Q: What does HSEsol give for VMo$_3$S$_6$Se$_2$ (No. 187) (remark: doubtful: the moment doesn't fit the electron count, so bands are partly filled on this k-mesh)?
A: The calculated electronic gap between occupied and empty levels is 0.000 eV and the maximum atom-resolved spin moment is 0.677 μ_B.

Q: What does PBEsol give for a Ru atom occupying a Sc lattice site in scheelite-type VScO$_4$ (1 out of 10)?
A: The calculated electronic gap between occupied and empty levels is 0.107 eV.

Q: What does optB88-vdW give for Zn substituting for Ag in BaCaAg2As2 (P-3m1) (12.5% Zn)?
A: The calculated electronic gap between occupied and empty levels is 0.000 eV.

Q: What does LDA give for a Ru atom occupying a Zn lattice site in zinc-blende ZnSe (1 out of 16)?
A: The calculated electronic gap between occupied and empty levels is 0.000 eV.

Task: estimate the HSE06 result for intermetallic MgScZrIr (No. 216).
Answer: calculated electronic gap between occupied and empty levels 0.194 eV and calculated widest gap in the density of states around E$_F$ 0.236 eV

Task: estimate the HSE06 result for Ca substituting for Pd in L12 Pd3Sn (Pm-3m) (1 in 24).
Answer: calculated electronic gap between occupied and empty levels 0.000 eV

Task: estimate the optB88-vdW result for a neutral vacancy on the O sublattice (site 4 of 5) in calcium vanadium manganese oxide Ca$_2$VMnO$_7$ (No. 8) (calculated in a cell of 33 atoms).
Answer: calculated electronic gap between occupied and empty levels 0.734 eV

Q: What does HSE06 give for an Ir atom occupying a Ga lattice site in zinc-blende GaAs (1 out of 16)?
A: The calculated electronic gap between occupied and empty levels is 0.000 eV, the net spin magnetisation per cell is 2 μ_B and the maximum atom-resolved spin moment is 1.002 μ_B.

Q: What does PBEsol give for a neutral vacancy on the vanadium sublattice in barium vanadium nitride Ba$_2$VN$_3$ (No. 63) (calculated in a cell of 36 atoms)?
A: The calculated electronic gap between occupied and empty levels is 0.000 eV.

Q: What does PBEsol give for Sn substituting for Zr (next to 3 S and 3 Se) in a sheet of Zr2TiS3Se3 (1 in 6)?
A: The calculated electronic gap between occupied and empty levels is 0.000 eV.

Task: estimate the EV93 result for Mn substituting for Cr in CrF5 (Pbcm) (1 in 4).
Answer: calculated electronic gap between occupied and empty levels 0.000 eV

Q: What does HSE06 give for the tantalum arsenide TaAs (No. 109)?
A: The calculated electronic gap between occupied and empty levels is 0.000 eV.